Within PBE0, Sn on the Mn site (Sn$_{\mathrm{Mn}}$) in MnNiF$_6$ in R$\bar{3}$ (1 in every 4 substituted) is found to have a calculated maximum bandgap in the neighbourhood of the Fermi energy of 4.205 eV, a calculated E$_{LUMO}$ − E$_{HOMO}$ of 4.205 eV, a total spin magnetic moment of the cell of 17 Bohr magnetons and a largest local spin magnetic moment μ$_{spin}$ of 2.949 Bohr magnetons.